Task: estimate the ωB97M(2)//PBE0-D3(BJ) result for the gas-phase reaction Ge(OEt)4 + NH3 → Ge(NH2)(OEt)3 + EtOH (remark: not checked against measurements).
Answer: heat of reaction at 298 K (ΔH, negative if exothermic) 29.1 kJ/mol

Task: estimate the ωB97M-V/SMD//B3LYP-D4 result for the reaction of Si(OH)3(CH2Si(OH)3) with H2O in water to yield Si(OH)3(CH3) and Si(OH)4 (undissociated molecules at 1 mol/L in pure water, no explicit solvent) (remark: checked against only a few measurements).
Answer: change in Gibbs energy on reaction at 25 °C -92.5 kJ/mol and electronic energy change of the reaction -73.6 kJ/mol

Task: estimate the PBE0-D3(BJ)//ωB97X-D3(BJ) result for the gas-phase dissociation MoO2H2 → MoO2H + H (remark: not checked against measurements).
Answer: bond cleavage energy at 0 K 2.89 eV

Task: estimate the HSE06-D3//r2SCAN+rVV10 result for atomic Cl adsorbed on fluorinated rutile GeO2(110), with 5.6 terminal F and 5.6 bridging F per nm² (coverage 0.93 per nm²) (remark: not checked against measurements; depends on the slab's thickness).
Answer: adsorption energy (negative if bound) -0.18 eV and adsorption energy with respect to 1/2 Cl2(g) 1.14 eV

Task: estimate the rev-vdW-DF2//r2SCAN+rVV10 result for the reaction MoCl5 → MoCl4* + Cl* at a full inhibitor layer of hexanethiol (bound by HexSH + OH* → C6H13S* + H2O; 4.5 per nm²), less one molecule per cell, on amorphous Al2O3 with 7.2 OH/nm² (1.11 nm² cell) (remark: not checked against measurements; in the adsorbed product the ligand only bridges to the surface; one patch of a glass that a learned potential made; the slab has a lower form).
Answer: final-state energy with products adsorbed, relative to reactants at infinite separation -0.29 eV

Q: What does B2GP-PLYP-D3(BJ)//ωB97X-D3(BJ) give for the gas-phase dissociation As(tBu) → As + tBu (remark: not checked against measurements)?
A: The bond cleavage energy at 0 K is 2.05 eV.

Task: estimate the ωB97M-V//ωB97X-D3(BJ) result for gaseous IrF6 (name: iridium hexafluoride) (remark: not checked against measurements; far from the other functionals; probably too low, as the hole spreads too widely).
Answer: vertical ionization energy 13.71 eV

Task: estimate the RPBE//r2SCAN+rVV10 result for the reaction NH2* + H2S → SH* + NH3 (surface group's replacement) on AlN(10-10), with one NH2 on each top Al and one H on each top N (0.93 nm² cell) (remark: not checked against measurements).
Answer: activation barrier (from an intermediate) 1.26 eV, relative energy of the TS (separated reactants = 0) 1.31 eV, activation barrier for the reverse reaction, starting from the adsorbed products 1.45 eV and overall energy barrier including desorption (largest rise from any state to a subsequent one) 1.31 eV

Q: What does ωB97M-V/SMD//B3LYP-D4 give for aqueous Si–N cleavage of the Si(NH2)F2-NHSiH3 cluster model of SiN_x with water as the reactant and H3PO4 as the promoter (3 further explicit waters, etchant at 1 mol/L, associative path) (remark: this method missed its lab check; in ωB97M-V/SMD it lies below a neighboring minimum, so is no barrier from that side)?
A: The G_rel of the 4th TS (H transfer, 25 °C, zero at separated reactants) is -57.3 kJ/mol and the Gibbs energy of the seventh transition state relative to the separated reactants (H transfer, 25 °C) is -54.3 kJ/mol.

Q: What does rev-vdW-DF2 give for NH3(ads) on Al3Sc(111), mixed Al–Sc termination (1.16 nm² cell)?
A: The work function at an adsorbate density of 5.2 nm⁻² is 2.22 eV and the average Bader charge per adsorbate at a coverage of 5.2 nm⁻² is -0.12 e.

Task: estimate the r2SCAN+rVV10 result for the reaction O-H* + RuO4 → O* and (RuO4·H)* on H/O/TiN(111) with a full O layer on the next-layer N sites and an H:O ratio of 1:3, H sitting on O (0.93 nm² cell).
Answer: length of the new H-O bond in the product 0.97 Å

Q: What does transition-state theory on RPBE//r2SCAN+rVV10 give for the etch step CH3F(g) → CH3 (on 1 N) + F (on 1 Si) (CH3F breaking its C-F bond) on uncovered (0001) surface of beta-phase Si3N4 (1.50 nm² cell) (remark: not checked against measurements; a lower path may exist; the surface is metastable, as it has a lower form)?
A: The log10 of the forward rate per vacant site (s⁻¹) from the gas at a reactant partial pressure of 1 Torr and 250 °C is -0.8, the log10 of the forward rate per vacant site (s⁻¹) from the gas at a reactant partial pressure of 1 Torr and 600 °C is 0.5, the base-10 logarithm of the first-order rate constant in s⁻¹ for reaction of the adsorbed reactant at 25 °C is 2.3, the base-10 logarithm of the first-order rate constant in s⁻¹ for reaction of the adsorbed reactant at 250 °C is 6.7 and the base-10 logarithm of the first-order rate constant in s⁻¹ for reaction of the adsorbed reactant at 600 °C is 9.1.